Calculated properties

Formula, Space group, System, Method, Seebeck coefficient at 300 K and an electron concentration of 10²⁰ cm⁻³ with a scattering rate proportional to the density of states [uV/K], Thermoelectric power for 10²⁰ holes/cm³ at 300 K in the DOS scattering model [uV/K]
monoclinic SnSrTe₂, "Pm, No. 6", "temperature: 300, doping: 20", scattering in proportion to the density of states in r2SCAN with spin-orbit coupling, -4, 44
monoclinic OsAs₂Se, "P2₁/c, No. 14", "temperature: 300, doping: 20", scattering in proportion to the density of states in r2SCAN with spin-orbit coupling, -21, -10